Simulation summary

compound, case, theory, remark, result
hydroxylated m-ZrO2(-111) at a bridging OH coverage of 4.5 nm⁻², "Zr atom (in C6H18N3O3Zr; bonded to 3 N, and to 2 O of the surface) of the adsorbed product of the step O-Zr(NMe2)3* + O3 → O-Zr(NMe2)2(NMeCH2-OOOH)* (earlier: Zr(NMe2)4 binds at O-H and loses NMe2 as HNMe2), adsorbed at an areal density of 0.75/nm²", PBEsol ΔSCF on r2SCAN+rVV10 geometries, "its lab check passed, but had no case like this; its calibration, in a metal, may not carry over; the product may have lower forms; less sure for a transition metal in a compound", Zr 3d5/2 core-electron binding energy (CEBE) from the adsorbate-free substrate's vacuum level on a scale anchored to one measured line 185.12 eV
single Mg atom adsorbed on clean MgO(100), -, r2SCAN+rVV10, this method missed its lab check on metal adatoms, adsorption energy referenced to the isolated gas-phase atom (negative if bound) -0.551 eV
clean Si(001)-(2×1), "reaction SiH3CH3(g) → SiH2CH3* + H* (dissociative adsorption) at neighbouring atoms of two dimers in one row (bare Ge and bare Ge), in-plane supercell area 2.36 nm²", RPBE//r2SCAN+rVV10, "not checked against measurements; a state with two lone dangling bonds may have a lower, spin-polarized form", energy of the product relative to the separated reactants -0.60 eV
free-standing (111) slab of monoclinic (P21/c) Hf0.5Zr0.5O2 with 5 cation layers, "layered Hf/Zr ordering, 4 adsorbed HF per face, 49 Å² surface cell", r2SCAN+rVV10, not checked against measurements; sensitive to the arrangement of H, "average metal–oxygen bond distance for O bonded to 4 cations on the side with the higher vacuum level 2.19 Å; average Bader charge of 4-fold cation-coordinated oxygen at the higher-vacuum-level surface -1.35 e; mean d(cation–OH) for OH bonded to 2 cations on the face with higher E_vac 2.12 Å; mean net charge per OH from Bader analysis (bound to 2 cations, higher-vacuum-level face) -0.64 e; mean d(cation–OH) for OH bonded to 3 cations on the face with higher E_vac 2.24 Å; mean net charge per OH from Bader analysis (bound to 3 cations, higher-vacuum-level face) -0.67 e"
gas-phase unimolecular decomposition of the BOF2 cation to BOF + F⁺, -, ωB97M-V//ωB97X-D3(BJ), not checked against measurements, energy change on dissociation at 0 K 7.45 eV
reduced-density amorphous InGaZnO4 (ρ = 4.75 g cm⁻³), "O atom (bonded to 2 In and 1 Ga; 4.00 Å from the defect) at an O vacancy (charge 0; the missing O was bonded to 1 In and 2 Ga; nearest metals Ga at 1.5 Å, In at 1.9 Å, Ga at 2.7 Å, Zn at 3.2 Å and Zn at 3.3 Å)", HSE06 on r2SCAN geometries, such values missed their lab check; a learned potential made the glass, electric quadrupole coupling constant C_Q of the O-17 nucleus 4.42 MHz
Mo(CH3C(O)CC(CH3)O)(acac)2 adsorbed on Mo(110), acac: acetylacetonate, rev-vdW-DF2, "some starts fell apart, so it may be short-lived", shortest adsorbate-surface Mo-Mo bond length 2.48 Å; shortest C–Mo bond length between adsorbate and surface 2.25 Å; shortest O–Mo bond length between adsorbate and surface 2.07 Å; shortest H–Mo bond length between adsorbate and surface 2.09 Å; largest C-C bond length inside the adsorbate 1.54 Å; max. Mo-O bond length (adsorbate) 2.53 Å
ZB gallium monoarsenide, substitutional Pt on the Ga site (Pt_Ga), DD-RSH-CAM, "spin-orbit coupling matters here, and is left out; less sure for a partly filled d or f shell", (+/0) thermodynamic transition level above the valence band edge 0.34 eV; (+/0) thermodynamic transition level below the conduction band edge 1.23 eV; (0/−) thermodynamic transition level above the valence band edge 0.74 eV; (0/−) thermodynamic transition level below the conduction band edge 0.83 eV; (−/2−) thermodynamic transition level above the valence band edge 1.21 eV; (−/2−) thermodynamic transition level below the conduction band edge 0.36 eV